1. Cs2Ag2Si3C (space group No. 25): r2SCAN+D3(BJ) (remark: doubtful: the cell and its end members may not have kept one structure) energy relative to the composition-weighted average of CsAgC2 and CsAgSi2 in their P42/mmc forms 152.2 meV per atom
2. CsAgSiC (space group No. 40): PBEsol (remark: doubtful: the cell and its end members may not have kept one structure) energy relative to the composition-weighted average of CsAgC2 and CsAgSi2 in their P42/mmc forms 246.7 meV per atom